Simulation summary

Li8Cd4Sn3Pd (space group Pm-3m) by LDA (remark: doubtful: it includes the strain energy of another functional's geometry) -> energy of mixing ΔE_mix (reference states: Li2CdPd and Li2CdSn, both in space group Fm-3m) 14.36 meV atom⁻¹